Calculated properties

Formula	Space group	Functional	Luminous transmittance T_lum for a 10 nm thin film [%]	Spectral width of the hyperbolic regime [eV]	avg. Im ε_inter for λ from 800 to 2500 nm
Sr2Au	Pnma	r²SCAN	44	0.00	28
Sr4Pd	I4/mmm	r2SCAN+rVV10	59	0.00	32
CaY3S4	I4/mmm	r²SCAN	86	0.02	17
La2NF	R-3m	r²SCAN	68	0.06	26